DFT results

AlCl3 adsorbed on bare Si(111), with adatoms and rest atoms (2×2), coverage 0.65 per nm², intact
functional: r²SCAN+rVV10
remark: this method missed its lab check
adsorption energy with respect to 1/2 Al₂Cl₆(g): -1.22 eV